At the HSE06+D3(BJ) level, Zr2TiPtSe8 [P2/m] (at 4 GPa) shows a calculated bandgap energy of 0.00 eV.